First-principles data

In₂Cd₂PtRhLi₂ (P-4m2, #115) / DFT-r2SCAN / Rh 4d partial density of states at the Fermi level per eV per Rh atom 0.60 / Pt 5d partial density of states at the Fermi level per eV per Pt atom 0.23 / Cd 4d partial density of states at the Fermi level per eV per Cd atom 0.012 / In 5s partial density of states at the Fermi level per eV per In atom 0.065 / In 5p partial density of states at the Fermi level per eV per In atom 0.54
ScTiIn (Cmcm) / DFT-r2SCAN / Sc 3d partial density of states at the Fermi level per eV per Sc atom 0.56 / Ti 3d partial density of states at the Fermi level per eV per Ti atom 0.71 / In 5s partial density of states at the Fermi level per eV per In atom 0.017 / In 5p partial density of states at the Fermi level per eV per In atom 0.19
Hf2FeAl3 (R-3m) / DFT-r2SCAN / Hf 5d partial density of states at the Fermi level per eV per Hf atom 1.06 / Fe 3d partial density of states at the Fermi level per eV per Fe atom 0.86 / Al 3p partial density of states at the Fermi level per eV per Al atom 0.19
Sc2Zn2Ga (Cmmm) / DFT-r2SCAN / Sc 3d partial density of states at the Fermi level per eV per Sc atom 1.24 / Zn 3d partial density of states at the Fermi level per eV per Zn atom 0.018 / Ga 4s partial density of states at the Fermi level per eV per Ga atom 0.019 / Ga 4p partial density of states at the Fermi level per eV per Ga atom 0.30